First-principles data

crystal; symmetry; theory; remark; ω_max(Γ) [cm⁻¹]
orthorhombic ordered BeS0.2Te0.8; Imm2; PET-OMAD-S (machine-learned potential); without LO-TO splitting; 546